DFT results

formula, space group, theory, remark, result
Rb2KTlBr4, P2/m, r2SCAN+rVV10, -, atomic volume 37.8 Å3/atom
Ta2WFe, Fm-3m, DFT (r2SCAN), -, interband contribution to ε2 at 3 eV 19; interband contribution to ε2 at 5 eV 14
CsCuRhF6, Imma, DFT (r2SCAN), -, modulus of rigidity (G) 14.1 GPa; elastic modulus (E) 39.0 GPa; lateral contraction ratio ν 0.39; density 4.86 g/cm^3; hydrostatic bulk modulus 55.5 GPa; universal anisotropy 11
V3Se4, P63/m, DFT (r2SCAN), -, DOS at EF 0.23 per eV per atom
MnFe3, P63/mmc, DFT (r2SCAN), -, shortest Fe–Fe distance 2.43 Å; shortest Mn–Fe distance 2.56 Å
Fe7Al4Ge6, Im-3m, DFT (r2SCAN), "metallic, and in good metals electrons carry most of the heat", bulk/shear modulus ratio 1.84; longitudinal acoustic velocity 5.90 km s⁻¹; S-wave velocity VS 3.31 km s⁻¹; vm 3.69 km s⁻¹; θD 462 K; minimum lattice thermal conductivity 1.2 W/(m K)
Ag2AlBS4, I-4, r2SCAN shifted to the HSE06 gap, -, direct absorption onset at α = 1 μm⁻¹ 3.59 eV; calculated absorption edge offset above Eg 0.36 eV; direct absorption onset at α = 10 μm⁻¹ 4.10 eV; optical absorption coefficient for vertical transitions at a wavelength of 589 nm 0.00 per μm; ideal solar cell efficiency for a 0.5 μm thick absorber with direct absorption only 1.0 %
Pb2HIO6, P1, DFT (r2SCAN), -, energy spacing of the two uppermost valence bands 0.20 eV